Simulation summary

K3MgIn3Br8 (space group R-3m) by DFT (r2SCAN) => r2SCAN E_g w/o SOC 3.22 eV
BaAu2SiTe4 (space group I222) by DFT (r2SCAN) => r2SCAN E_g w/o SOC 0.27 eV
Ba₆AsP₂Cl₃ (space group C2/m, No. 12) by DFT (r2SCAN) => r2SCAN E_g w/o SOC 1.35 eV
K₆Be₈O₁₁ (space group P1̄, No. 2) by DFT (r2SCAN) => r2SCAN E_g w/o SOC 4.15 eV
C₈H₁₄ClN₃O₄ (space group P1̄, No. 2) by DFT (r2SCAN) => r2SCAN E_g w/o SOC 3.74 eV
NaLiCdBr4 (space group Imma) by DFT (r2SCAN) => r2SCAN E_g w/o SOC 3.52 eV
AgScSnS₃ (space group Cmcm, No. 63) by DFT (r2SCAN) => r2SCAN E_g w/o SOC 1.17 eV
Ba₄Nb₂WO₁₂ (space group R3m, No. 160) by DFT (r2SCAN) => r2SCAN E_g w/o SOC 3.21 eV
C₁₈H₃₂O₂₂Y₂ (space group P1̄, No. 2) by DFT (r2SCAN) => r2SCAN E_g w/o SOC 2.64 eV
C₁₄H₁₅N₃ (space group Cc, No. 9) by DFT (r2SCAN) => r2SCAN E_g w/o SOC 3.62 eV
SrZnOTe (space group P6₃mc, No. 186) by DFT (r2SCAN) => r2SCAN E_g w/o SOC 2.48 eV
BaYON (space group Pca2₁, No. 29) by DFT (r2SCAN) => r2SCAN E_g w/o SOC 2.20 eV